DFT results

With r²SCAN, we obtain for rhombohedral CNNaO (No. 160) a hole effective mass (harmonic mean over directions) of 2.328 mₑ.
Calculations on triclinic AsFe2PTe2 (No. 2) with r²SCAN yield a formation energy from the elements of -0.17 eV atom⁻¹.
Calculations on tetragonal BaFLaS2 (No. 129) (+0.5% (100) biaxial strain) with r²SCAN yield a lowest q = 0 optical phonon frequency ν_opt (minus sign if imaginary) of 16.06 cm^-1.
Calculations on tetragonal CdScY (No. 107) with OFR2 yield a mean atomic volume of 25.1 Å³ per atom.